monoclinic BiGeSbO5 (space group Cc, No. 9) | r2SCAN+rVV10 | total magnetic moment per atom: 0.00 Bohr magnetons per atom
cubic Laves phase YCo2, without spin polarization | r2SCAN | G: 47.8 GPa | elastic modulus (E): 129 GPa
tetragonal Zn2BiSb3 (space group P41, No. 76), temperature: 600, bands: hse06, carriers: electrons, doping: 19 | strained cells' levels (r2SCAN, without spin-orbit coupling) | deformation potential Ξ of the conduction band: 1.4 eV
monoclinic CuTaO3 (space group C2/m, No. 12) | r2SCAN+U | volume per atom: 14.6 Å³ per atom
Th3P4-type Zr3N4, carriers: electrons, per-atom: 0.05 | r2SCAN | SC transition temperature (r2SCAN, electron-doped, 0.05 e⁻/atom): 5.3 K | anisotropic Tc at a doping of 0.05 electrons per atom (r2SCAN): 5.2 K | electron-phonon coupling strength calculated with r2SCAN for 0.05 added electrons per atom: 0.59 | ω_log (r2SCAN, electron doping of 0.05 e/atom): 23.7 meV
triclinic Al6WO12 (space group P1, No. 1), (01-1) surface | r2SCAN (remark: may be polar) | surface energy σ: 1.85 J/m²
rhombohedral TlPrTe2 (space group R-3m, No. 166) | HSE06 (remark: 4f levels left out) | calculated band gap: 0.98 eV
trigonal MgZn2Se2S (space group P3m1, No. 156), (11-20) surface | r2SCAN | surface energy σ: 0.51 J/m²
trigonal LiGaAs (space group P-3m1, No. 164) | r2SCAN | formation energy from the elements: -0.55 eV/atom
Cu3TiTe3I (space group R3m), temperature: 300, bands: hse06, carriers: electrons, doping: 19 | strained cells' stresses (r2SCAN+rVV10) | longitudinal elastic constant cl (input to AMSET): 60 GPa
tetragonal HfZrCu (space group P4/nmm, No. 129), (110) surface | r2SCAN | work function Φ: 3.90 eV
rhombohedral PtIrO2 (space group R-3m, No. 166) | SCAN | formation energy from the elements: -0.46 eV/atom
cubic CuFeRh4O8 (space group F-43m, No. 216), temperature: 300 | Boltzmann equation in PET-OMat, on a structure that the potential relaxed and DFT didn't | off-diagonal share of the lattice thermal conductivity at 300 K in an MLIP-based BTE calculation: 3.90 % | relative contribution of four-phonon processes to the scattering of heat-carrying modes at 300 K, from the Boltzmann transport equation with a machine-learned potential: 11.2 % | phonon mean free path at 50% cumulative lattice thermal conductivity at 300 K (BTE, machine-learning potential): 36.7 nm | κL along a at 300 K (MLIP, BTE): 9.40 W/(m K) | κ_lat along the b axis at 300 K from the phonon Boltzmann equation with a machine-learned potential: 9.40 W/(m K) | κL along c at 300 K (MLIP-BTE): 9.40 W/(m K)
hexagonal SrGaSn (space group P63mc, No. 186) | LDA | ρ_calc: 5.71 g/cc | formation energy ΔEcp relative to the most competing phases: 29 meV atom⁻¹ | total DOS at the Fermi energy: 0.29 per eV per atom
trigonal MgSi7C7 (space group P3m1, No. 156) | r2SCAN | ρ_calc: 3.17 g/cc | formation energy ΔEcp relative to the most competing phases: 32 meV atom⁻¹ | energy of cohesion: 6.09 eV/atom
CaNiCo2O6 (space group C2/m) | r2SCAN | total magnetic moment per atom: 0.00 Bohr magnetons per atom
monoclinic P2S3 (space group P21/c, No. 14) | HSE06 | calculated band gap: 3.14 eV
BiInSe2 (space group P4/mmm) | G₀W₀@r2SCAN | G0W0 quasiparticle lifetime of electrons 2 eV above the Fermi level: 5.1 fs | G0W0 electron inelastic scattering length at 2 eV: 6.8 nm | G0W0 electron inelastic scattering length at 5 eV: 1.3 nm | G0W0 quasiparticle lifetime of holes 2 eV below the Fermi level: 12.2 fs | hole IMFP at 2 eV (G0W0): 6.0 nm
MnRh2O4 (space group Fd-3m), (111) surface | r2SCAN | work function Φ: 4.17 eV
Cs4Zn6Ga4SnBi12 (space group I-43m), temperature: 300 | Boltzmann equation in PET-MAD, on a structure that the potential relaxed and DFT didn't | off-diagonal share of the lattice thermal conductivity at 300 K in an MLIP-based BTE calculation: 9.56 % | relative contribution of four-phonon processes to the scattering of heat-carrying modes at 300 K, from the Boltzmann transport equation with a machine-learned potential: 13.0 % | phonon mean free path at 50% cumulative lattice thermal conductivity at 300 K (BTE, machine-learning potential): 44.9 nm | κL along a at 300 K (MLIP, BTE): 1.05 W/(m K) | κ_lat along the b axis at 300 K from the phonon Boltzmann equation with a machine-learned potential: 1.05 W/(m K) | κL along c at 300 K (MLIP-BTE): 1.05 W/(m K)
rhombohedral Bi2SnTe4 (space group R-3m, No. 166) | HSE06+D3 | calculated band gap: 0.74 eV
tetragonal LuMgAu2Sn2 (space group P-4m2, No. 115), (001) surface | r2SCAN | surface energy σ: 1.11 J/m²
LiZr2Ir2CuSn2 (space group R3m), temperature: 600, bands: hse06, carriers: holes, doping: 19 | AMSET without the carriers' screening of phonons (r2SCAN's bands fitted to HSE06's, with spin-orbit coupling) | thermoelectric power from AMSET for 10¹⁹ holes/cm³ at 600 K: 575 μV K⁻¹ | maximum p-type power factor at 600 K from AMSET: 90.7 μW/(cm K²) | AMSET best-axis power factor S²σ at optimal hole doping at 600 K: 99.3 μW/(cm K²) | AMSET peak σS² along the most favorable axis divided by σS² along the least favorable axis at equal p-type doping and 600 K: 1.1 | peak p-type ZT at 600 K with an assumed lattice thermal conductivity: 2.09
β-Nb2C (space group P-31m, No. 162) | r2SCAN | volume per atom: 14.1 Å³ per atom